Formula	Space group	Theory	Remark	Total magnetic moment per atom [μ_B/atom]
2H-niobium diselenide	P6₃/mmc	optB86b-vdW	-	0.00
Y2ZrO5	C2/c	r2SCAN+rVV10	-	0.00
ordered ZnTe₀.₅S₀.₅	I4̄2d	HSEsol	-	0.00
ordered Zr₀.₇₅Ti₀.₂₅O₂	Fmm2	hybrid DFT (HSE06)	-	0.00
LuZnGaO₄	R3m	r2SCAN0	-	0.00
Zn₂CoV₂O₈	Cmce	r2SCAN+U	the magnetic order is undecided	0.23
NaLa(CO₃)₂	Pmc2₁	hybrid DFT (HSE06)	-	0.00
TaNi₄Al₃	P4/mmm	r2SCAN+rVV10	-	0.00
Y₂Pd₄P₃	I4̄m2	DFT (r2SCAN)	-	0.00
calcium orthostannate	Pbam	PBE0	-	0.00
KCuZrTe₃	Pnma	DFT (r2SCAN)	-	0.00
AgMg₃Se₄	Pm3̄m	r2SCAN+rVV10	-	0.00
Rb₂Sn₃O₇	Pnma	hybrid DFT (HSE06)	-	0.00
Nd₂Ho₂Ir₃	R3̄m	DFT (r2SCAN)	4f moments left out	0.00
Sr₂MnHfO₆	I4/m	DFT (r2SCAN)	-	0.00
YTiSbO₆	Pna2₁	hybrid DFT (HSE06)	-	0.00